monoclinic Pb2SrO2Cl2 (space group C2/m, no. 12), neutral Sr vacancy (V_Sr), 28-atom supercell, referenced to the pure elements; GGA-PBEsol (remark: doubtful: it includes the strain energy of another functional's geometry); formation energy: 7.37 eV
monoclinic FeSeS (space group P21/c, no. 14), neutral Fe vacancy (V_Fe), 24-atom supercell, referenced to the pure elements; GGA-PBEsol; formation energy: 2.71 eV